Calculated properties

InF3 [R-3c] by r²SCAN -> electrons per atom (filled shells, In 5s) 0.4, band centre from the valence band top (filled shells, In 5s) -3.86 eV, electrons per atom (filled shells, In 5p) 0.5, band centre from the valence band top (filled shells, In 5p) -2.04 eV, electrons per atom (filled shells, F 2p) 5.6, band centre from the valence band top (filled shells, F 2p) -0.99 eV
Sc2La2Ge2C [I4/mmm] by r²SCAN -> electrons per atom (filled shells, La 5d) 2.0, electrons per atom (filled shells, La 4f) 0.2, band centre from the Fermi level (filled shells, La 4f) -1.61 eV, electrons per atom (filled shells, Sc 3d) 1.7, electrons per atom (filled shells, Ge 4s) 1.4, band centre from the Fermi level (filled shells, Ge 4s) -8.01 eV